Calculated properties

Crystal & Space group & Theory & Effective mass of electrons [m_e] \\
\hline
Fr2HCl & R-3m & r2SCAN+rVV10 & 0.47 \\
Ag4SF & P-1 & r2SCAN & 0.42 \\
CsNiRuCl6 & P312 & r2SCAN+U+rVV10 & 27.00 \\
CuCeNTe & P4/nmm, No. 129 & r2SCAN & 8.30 \\
Mg₂SrBa₃Te₂O₁₂ & R3m, No. 160 & r2SCAN & 0.39 \\
HoKS₂ & R-3m, No. 166 & r2SCAN+rVV10 & 0.54 \\
CeTaV2O6 & R3 & r2SCAN+U & 5.20 \\
Zn₂AgF₆ & P4₂/mnm, No. 136 & r2SCAN & 17.00 \\